First-principles data

Formula, Symmetry, Method, Electron effective mass [m_e]
HfSn2Se6, C2/m, DFT-HSE06, 0.57
SrZnCdF6, P312, GLLB-SC, 0.69